According to DFT (r2SCAN), a (001) slab of YZr₂NbO₈ (No. 121) has a surface energy of 1.09 J/m2.

At the DFT (r2SCAN) level, the (001) surface of NbO(PO4) (C2/m) shows a surface energy of 0.38 J/m2.